DFT (r2SCAN) gives LiMgNiPb in F-43m a N(E) within ~0.2 eV of E_F of 0.328 states/eV per atom, a mean magnitude of the group velocity on the Fermi surface of 7.951 10⁵ m/s, a polycrystalline shear modulus in the Voigt-Reuss-Hill approximation of 40.03 GPa, an E_Hill of 100.7 GPa, a c11 of 98.52 GPa and a c12 of 54.50 GPa.
DFT (PBEsol) gives A15 Nb3Sn in Pm-3n (-2% biaxial strain in the (110) plane) (remark: doubtful: the cells may differ in a second way, such as a distortion that only some of them made, so their differences needn't come from the stated change) a N(E) within ~0.2 eV of E_F of 1.251 states/eV per atom.
DFT (r2SCAN) predicts that Br2Cl4CsNbRb in I-4m2 has a N(E) within ~0.2 eV of E_F of 1.211 states/eV per atom.
HISS+SOC gives AsTe in Fm-3m (under uniaxial strain of +1% in the [001] direction, other dimensions fixed) a N(E) within ~0.2 eV of E_F of 0.451 states/eV per atom, a mean magnitude of the group velocity on the Fermi surface of 16.29 10⁵ m/s, an energy relative to the unstrained structure of 1.140 meV atom⁻¹ and a stress along the uniaxial loading direction (positive for tension) of 1.572 GPa.
DFT (LDA) gives intermetallic Co5Ni in Cmmm (+1.6% uniaxial strain parallel to [100]) a N(E) within ~0.2 eV of E_F of 1.187 states/eV per atom, a spin polarization ratio near the Fermi energy of -70.97 % and a max. atomic spin moment m_s of 1.606 μ_B.
DFT (r2SCAN) gives intermetallic Fe2NiPd in P4/mmm a N(E) within ~0.2 eV of E_F of 0.615 states/eV per atom, a spin polarization ratio near the Fermi energy of -54.32 %, a polycrystalline shear modulus in the Voigt-Reuss-Hill approximation of 74.51 GPa, an E_Hill of 196.7 GPa, a c11 of 225.1 GPa and a c12 of 169.2 GPa.
BEEF-vdW gives BCu3S4 in I-42m a N(E) within ~0.2 eV of E_F of 0.666 states/eV per atom.
DFT (r2SCAN) gives intermetallic Mn2Fe3In3 in Pmmm a N(E) within ~0.2 eV of E_F of 0.522 states/eV per atom, a spin polarization ratio near the Fermi energy of -40.23 % and a max. atomic spin moment m_s of 3.668 μ_B.
DFT (PBEsol) gives the lanthanum nickel indium germanide La2NiIn4Ge2 in I4/mmm a N(E) within ~0.2 eV of E_F of 0.398 states/eV per atom.
DFT (PBEsol) gives intermetallic Nb2Ta5 in I4/mmm a N(E) within ~0.2 eV of E_F of 1.340 states/eV per atom.
DFT (PBEsol) predicts that intermetallic Mn2Fe2Ni3 in R3m (at p = 5 GPa) has a N(E) within ~0.2 eV of E_F of 1.481 states/eV per atom, a spin polarization ratio near the Fermi energy of -7.16 % and a max. atomic spin moment m_s of 1.754 μ_B.
BLYP predicts that the hafnium titanium nitride HfTi2N in Cmmm has a N(E) within ~0.2 eV of E_F of 0.475 states/eV per atom and a mean magnitude of the group velocity on the Fermi surface of 3.409 10⁵ m/s.